Computed values

* Ca5NbO6 (C2/m): PBEsol lattice parameter a 5.724 Å, b lattice parameter 9.901 Å, unit-cell edge length c 5.720 Å, theoretical density 4.232 g/cc, mean nearest-neighbour (NN) spacing 2.272 Å, β (conventional cell) 109.5 degrees
* TiTa2Ru5Al2 (P4/mmm): r2SCAN lattice parameter a 3.091 Å, unit-cell edge length c 15.24 Å, theoretical density 11.05 g/cc, mean nearest-neighbour (NN) spacing 2.630 Å
* KRhSe2 (R3m): r2SCAN lattice parameter a 3.838 Å, unit-cell edge length c 21.64 Å, theoretical density 5.413 g/cc, mean nearest-neighbour (NN) spacing 2.705 Å
* SiH4 (C2/c), P = 8 GPa: r²SCAN+rVV10 lattice parameter a 7.143 Å, b lattice parameter 3.643 Å, unit-cell edge length c 6.988 Å, theoretical density 1.350 g/cc, mean nearest-neighbour (NN) spacing 1.469 Å, ⟨dNN⟩ (Si site, 4-fold coordination) 1.470 Å
* InGa2TeSe2 (P3m1), (0001)-plane biaxial strain: +1.2%: r²SCAN+D3(BJ) lattice parameter a 4.001 Å, unit-cell edge length c 24.70 Å, theoretical density 5.235 g/cc, mean nearest-neighbour (NN) spacing 2.572 Å, shortest Te–neighbor distance in the first coordination shell 2.642 Å, maximum first-shell bond length around tellurium 2.645 Å
* AuIrS2 (R-3m): HSE06 lattice parameter a 3.590 Å, unit-cell edge length c 20.67 Å, theoretical density 9.787 g/cc, mean nearest-neighbour (NN) spacing 2.318 Å
* LaZnAsN (R3m): r2SCAN lattice parameter a 3.983 Å, unit-cell edge length c 18.13 Å, theoretical density 5.864 g/cc, mean nearest-neighbour (NN) spacing 2.184 Å
* VMoSi3Ge (Cm), (100)-plane biaxial strain: +3%: r2SCAN lattice parameter a 8.452 Å, b lattice parameter 3.296 Å, unit-cell edge length c 6.583 Å, theoretical density 5.966 g/cc, mean nearest-neighbour (NN) spacing 2.574 Å, shortest V–neighbor distance in the first coordination shell 2.591 Å